DFT results

HfZr3N4 (P-3m1), external pressure of 4 GPa
functional: GGA-PBEsol
density of states within about 0.4 eV of the Fermi level: 0.255 states/eV per atom

TaW2O8 (Amm2), -0.8% uniaxial deformation along [010]
functional: GGA-PBEsol
density of states within about 0.4 eV of the Fermi level: 0.201 states/eV per atom
energy relative to the unstrained cell: 1.037 meV/atom
uniaxial stress, positive in tension: -3.269 GPa

Li5V4O8 (F-43m)
functional: PW91
remark: not the ground state; doubtful
density of states within about 0.4 eV of the Fermi level: 0.472 states/eV per atom
spin polarisation near the Fermi level: 89.09 %

Hf5NbC3N3 (P3m1)
functional: GGA-PBEsol
density of states within about 0.4 eV of the Fermi level: 0.257 states/eV per atom

TaSi5Ge6 (P-4m2), at 4 GPa
functional: GFN1-xTB (tight binding)
density of states within about 0.4 eV of the Fermi level: 0.595 states/eV per atom

NbW3Se6Te2 (Pm), +1.6% uniaxial strain along [010]
functional: WC
remark: doubtful
density of states within about 0.4 eV of the Fermi level: 0.274 states/eV per atom

Ge3Si8C (Cm), -1.5% uniaxial deformation along [100]
functional: GGA-PBEsol
density of states within about 0.4 eV of the Fermi level: 0.091 states/eV per atom
energy relative to the unstrained cell: 0.980 meV/atom
uniaxial stress, positive in tension: -1.001 GPa

PbSiGe2 (P3m1)
functional: DFT-LDA
density of states within about 0.4 eV of the Fermi level: 0.168 states/eV per atom

Ta2WMoSe8 (P3m1)
functional: LAK
density of states within about 0.4 eV of the Fermi level: 0.320 states/eV per atom

NiAgIn2 (C2/m)
functional: DFT-LDA
density of states within about 0.4 eV of the Fermi level: 0.400 states/eV per atom

Sc5VN6 (P-3m1)
functional: r²SCAN
density of states within about 0.4 eV of the Fermi level: 0.186 states/eV per atom

Pt3Ni4 (C2/m), alternating spin-up and spin-down (010) planes
functional: r²SCAN
remark: doubtful
density of states within about 0.4 eV of the Fermi level: 1.167 states/eV per atom

TaTiO4 (P21/c)
functional: vdW-DF-cx
density of states within about 0.4 eV of the Fermi level: 0.505 states/eV per atom
spin polarisation near the Fermi level: 72.55 %
largest spin moment on one atom: 0.723 μB

W2NbCrN4 (P3m1)
functional: AM05
density of states within about 0.4 eV of the Fermi level: 0.488 states/eV per atom

Ru3O8 (Cmmm)
functional: GGA-PBE
density of states within about 0.4 eV of the Fermi level: 0.545 states/eV per atom

MoVSn2Se8 (Pm), +1.6% (001) biaxial strain, out-of-plane dimension fixed
functional: rev-vdW-DF2
density of states within about 0.4 eV of the Fermi level: 0.437 states/eV per atom
energy relative to the unstrained cell: 3.697 meV/atom
mean in-plane stress, positive in tension: 1.540 GPa

C36 TiCo2
functional: GGA-PBEsol
density of states within about 0.4 eV of the Fermi level: 1.376 states/eV per atom
spin polarisation near the Fermi level: -10.00 %
largest spin moment on one atom: 0.383 μB

NbMoSi4 (Cmme)
functional: GGA-PBEsol
density of states within about 0.4 eV of the Fermi level: 0.281 states/eV per atom

Sc5Pb3 (P63/mcm)
functional: r²SCAN
density of states within about 0.4 eV of the Fermi level: 0.653 states/eV per atom

cementite-type nickel carbide, +3.6% uniaxial deformation along [001]
functional: rSCAN
density of states within about 0.4 eV of the Fermi level: 0.665 states/eV per atom

VZr (Pm-3m), -1.2% uniaxial deformation along [001]
functional: PBE+rVV10L
density of states within about 0.4 eV of the Fermi level: 1.153 states/eV per atom
largest spin moment on one atom: 1.932 μB
energy relative to the unstrained cell: 0.766 meV/atom
uniaxial stress, positive in tension: -0.995 GPa

CrFePt2P2 (P-62m)
functional: GGA-PBE
density of states within about 0.4 eV of the Fermi level: 0.610 states/eV per atom
spin polarisation near the Fermi level: -30.73 %
largest spin moment on one atom: 2.386 μB

As8Te9 (R-3m)
functional: DFT-LDA
density of states within about 0.4 eV of the Fermi level: 0.208 states/eV per atom

MgSn3Zn2O6 (P4mm)
functional: r²SCAN
density of states within about 0.4 eV of the Fermi level: 0.126 states/eV per atom

NaSb3O9 (P6/mmm), +2% isotropic strain within the (0001) plane
functional: DFT-LDA
remark: doubtful
density of states within about 0.4 eV of the Fermi level: 0.530 states/eV per atom

Mo5Ge3 (I4/mcm)
functional: r²SCAN
density of states within about 0.4 eV of the Fermi level: 0.609 states/eV per atom

PdNi2Si3 (P4mm)
functional: DFT-LDA
density of states within about 0.4 eV of the Fermi level: 0.278 states/eV per atom

La3Pt2 (R-3)
functional: DFT-LDA
density of states within about 0.4 eV of the Fermi level: 0.993 states/eV per atom

MnFe2Pd4Pt5 (Pmm2)
functional: DFT-LDA
density of states within about 0.4 eV of the Fermi level: 1.022 states/eV per atom
spin polarisation near the Fermi level: -20.61 %
largest spin moment on one atom: 3.543 μB

CoPdNi2Si8 (Cm), +1.6% biaxial strain in the (010) plane, other dimensions held
functional: GGA-PBEsol
density of states within about 0.4 eV of the Fermi level: 0.241 states/eV per atom
energy relative to the unstrained cell: 7.379 meV/atom
mean in-plane stress, positive in tension: 5.437 GPa

Hf3Nb2Te10 (P-3m1)
functional: GGA-PBE
remark: doubtful: the average over energy may be far from the value at the Fermi level itself, and can even change the other way
density of states within about 0.4 eV of the Fermi level: 0.422 states/eV per atom

Mg2CdCo3O6 (P3m1)
functional: GGA-PBE
density of states within about 0.4 eV of the Fermi level: 0.679 states/eV per atom
spin polarisation near the Fermi level: -91.00 %
largest spin moment on one atom: 2.598 μB